## Fr2RbLuF6 (No. 225)
r2SCAN meta-GGA results
E_form: -3.54 eV/atom

## Li2TaNbO6 (No. 146)
N12-SX results
computed largest energy gap near the Fermi level: 5.264 eV
computed E_LUMO − E_HOMO: 5.264 eV

## TiMn2Al (Fm-3m)
vdW-DF-cx results
remark: doubtful
density of electronic states g(E) within roughly 0.4 eV on either side of the Fermi level: 0.758 states/eV per atom
spin polarization ratio near the Fermi energy: -73.30 %
largest atomic spin magnetic moment: 1.727 μB

## Fe5Si3 (P63/mcm), Pt substituting for Fe (15-fold site), 1 in 20
DFT-LDA results
remark: doubtful: it includes the strain energy of another functional's geometry
ΔE_sub: -0.20 eV

## RhAsTe (Pca21), (010) surface, 12.3 Å film
DFT (PBEsol) results
specific surface energy: 0.89 J/m²

## Ag2CuAl4 (No. 44), neutral V_Al defect (next to 5 Ag, 3 Al and 4 Cu), pure-element reservoirs, 35-atom supercell
r²SCAN+D4 results
remark: doubtful: it includes the strain energy of another functional's geometry
E_f: 0.91 eV

## Hf2TiSnTe6S2 (No. 10)
SOGGA results
remark: doubtful: it includes the strain energy of another functional's geometry
E_form: -0.72 eV/atom

## RbAu3Si (No. 160), (11-20) surface plane, 13.6 Å thick film
DFT (PBEsol) results
specific surface energy: 0.59 J/m²

## body-centered cubic V, Pt_V defect, 3.12% Pt doping
vdW-DF3-opt1 results
density of electronic states g(E) within roughly 0.4 eV on either side of the Fermi level: 1.449 states/eV per atom

## Cd6SSe5 (No. 157)
SevenNet-0 (machine-learned potential) results
elastic tensor component C44: 11.71 GPa
Voigt-Reuss-Hill Poisson ratio ν_VRH: 0.368
polycrystalline longitudinal sound velocity: 3.481 km/s
transverse acoustic velocity vT in polycrystalline form: 1.589 km/s
Debye characteristic temperature from elastic data: 172.9 K

## MgCdZn8Te10 (No. 1), neutral V_Zn defect (site 2 of 8), 40-atom supercell
DD-r²SCANH results
computed largest energy gap near the Fermi level: 1.742 eV
computed E_LUMO − E_HOMO: 0.000 eV

## HfZr5In6 (No. 71), (001) surface plane, 19.8 Å thick film
r2SCAN meta-GGA results
computed band gap Eg: 0.00 eV

## Sr6AsP2At3 (C2/m)
PET-MAD-S 1.6 (machine-learned potential) results
transverse acoustic velocity vT in polycrystalline form: 1.736 km/s
Debye characteristic temperature from elastic data: 172.2 K

## Cs2PbCl2Br2 (No. 139), (100) surface plane, 14.0 Å thick film
vdW-DF3-opt1 results
remark: doubtful: it includes the strain energy of another functional's geometry
specific surface energy: 0.18 J/m²

## Sc4As2PSe (No. 123)
HSE06 hybrid DFT results
polycrystalline longitudinal sound velocity: 6.348 km/s
transverse acoustic velocity vT in polycrystalline form: 3.798 km/s
Debye characteristic temperature from elastic data: 462.2 K

## HfPd2Cu (No. 123)
DFT (PBEsol) results
bulk modulus B0: 177 GPa